Calculated properties

hybrid DFT (HSE06) predicts that Ga4N3P (space group R3m) (remark: doubtful: it includes the strain energy of another functional's geometry) has an E_f of -0.35 eV per atom.

SCAN predicts that LiAl2TaO6 (space group R-3, #148) (remark: doubtful: it includes the strain energy of another functional's geometry) has an E_f of -3.06 eV per atom.

TM predicts that Ni4Sn (space group R-3m, #166) (remark: doubtful: it includes the strain energy of another functional's geometry) has an E_f of 0.32 eV per atom.

DFT-PBEsol predicts that Ti2NbCo6Ni3 (space group R3m, #160) has an E_f of -0.32 eV per atom.

OFR2 gives In2B2P3As (space group P3m1, #156) an E_f of 0.01 eV per atom.

DFT-PBEsol predicts that In3PAs2 (space group P-3m1, #164) has an E_f of -0.05 eV per atom.

DFT (LDA) predicts that Pt2ZnSi2 (space group C2/m, #12) has an E_f of -0.53 eV per atom.

MACE-MPA-0 (machine-learned potential) predicts that Cu3AsSeS3 (space group Amm2, #38) has an E_f of -0.19 eV per atom.

PET-OMat-S (machine-learned potential) predicts that Mo2Ag2NiAl3 (space group P4mm, #99) has an E_f of 0.08 eV per atom.

DFT (r2SCAN) gives Cs2CAs2 (space group I4/mmm, #139) an E_f of -0.05 eV per atom.

DFT-PBEsol gives Mn5Au (space group P-62m, #189) an E_f of 0.14 eV per atom.

PET-OMAD-S (machine-learned potential) predicts that TiZr3S6Se2 (space group R-3m) has an E_f of -1.45 eV per atom.